Calculated properties

crystal  theory  remark  result
oxidative addition Ru(CH2CHCH2)2(g) + CH4(g) → RuH(CH2CHCH2)2(CH3)(g)  r2SCAN-D4//ωB97X-D3(BJ)  the same calculation in ωB97M-V missed its lab check on transition metals' reaction enthalpies; a species has a lower, rearranged form  enthalpy change of the reaction at 298 K -15.1 kJ/mol
single HF molecule + free-standing monolayer h-BN with a 4-atom pore (an N and its three first neighbours missing) and 6 rim atoms each terminated by one H  rev-vdW-DF2 on r2SCAN+rVV10 geometries  r2SCAN+rVV10 missed its lab check on the few such cases measured; partly strain, at r2SCAN+rVV10's lattice constant  saddle-point energy for passage through the sheet, referenced to the gas phase 0.127 eV; penetration barrier relative to the physisorption minimum 0.48 eV